Calculated properties

Compound & Functional & Remark & Result \\
\hline
Nb (110)/CoSi$_{2}$ (111) stack & r2SCAN+rVV10 & - & work of separation 4.13 J/m²; shortest interfacial contact distance 2.46 Å; contact potential difference -0.532 eV \\
Sn (100)/Sb (01$\bar{1}$5) stack, lattice match 4 & r2SCAN+rVV10 & - & work of separation 0.518 J/m²; shortest interfacial contact distance 3.07 Å; contact potential difference -0.0569 eV \\
Fm-3m Co(111) on P-3m1 Ac2O3(0001) & r2SCAN+rVV10 with HSE06 band edges & this method failed a lab check: a barrier's change between two metals on one substrate & n-type SBH 1.91 eV; p-type SBH 2.98 eV \\
Ru (0001)/Ba$_{2}$HfS$_{4}$ (001) stack & r2SCAN+rVV10 & this method failed a lab check: work of separation & work of separation 1.52 J/m² \\
CaZn$_{2}$P$_{2}$ (0001)/hexagonal MoTe$_{2}$ (0001) stack & r2SCAN+rVV10 & - & work of separation 0.370 J/m²; shortest interfacial contact distance 3.25 Å; interface dipole 0.358 eV \\
I4/mmm BaO2(110) on I-42m NiSi3P4(100), fit 2 & r2SCAN+rVV10 with HSE06 band edges & - & ΔE$_{v}$ (BaO$_{2}$ relative to NiSi$_{3}$P$_{4}$) -0.618 eV; ΔE$_{c}$ (BaO$_{2}$ relative to NiSi$_{3}$P$_{4}$) 2.33 eV \\
Ni$_{3}$P (101)/Ga$_{2}$AsP (100) [zincblende (110)] stack & r2SCAN+rVV10 & - & shortest interfacial contact distance 2.12 Å; interface dipole 0.255 eV \\
GdGaO$_{3}$ (001)/Si (100), lattice match 3 & r2SCAN+rVV10 with HSE06 band edges & 4f levels left out & ΔE$_{v}$ (GdGaO$_{3}$ relative to Si) -3.52 eV; ΔE$_{c}$ (GdGaO$_{3}$ relative to Si) 1.18 eV \\